Simulation summary

Task: estimate the r2SCAN+rVV10 result for the reaction O-La(C5H5)2* + H2O → O-La(C5H5)(OH)* + CpH (co-reactant's ligand exchange; following O-H* + LaCp3 → O-La(C5H5)2* + CpH; the grafted La is bonded to two O and two OH of the surface) on (101) surface of α-cristobalite SiO₂ with 4.9 Q³ silanols per nm² (1.63 nm² surface cell).
Answer: equilibrium length of the product's newly created La-O bond 2.24 Å